We ran HSE06 ΔSCF on r2SCAN+rVV10 geometries on a surface Hf atom (bonded to 6 O, and to I of the adsorbate; 1.4 Å below the adsorbate-free surface's top heavy atom; one of 4 alike) beside intact adsorbed HfI4 on bare (1̄11) surface of monoclinic HfO₂ (coverage 0.76 per nm²) (remark: its lab check passed, but had no case like this; its calibration, in a metal, may not carry over; less sure for a transition metal in a compound) and found that its binding energy Eb of the hafnium 4f7/2 level with respect to the vacuum level of the surface without adsorbates (calibrated to one measured line) is 21.39 eV.